{"compound": "LaIBr", "space_group": "P-6m2", "system": "neutral Br-on-I antisite, 24-atom cell", "method": "LDA", "remark": "doubtful", "density of states within about 0.4 eV of the Fermi level [states/eV per atom]": 0.860}
{"compound": "ZrTiSi2", "system": "(100) film, about 8 Å thick (on the ordered crystal's own axes), with Nb for the outermost Ti", "method": "GGA-PBE", "mean distance to the nearest neighbour [Å]": 2.515, "height between the outermost atoms [Å]": 5.823, "distance from a replaced site to the nearest atom of the rest of the film [Å]": 2.500}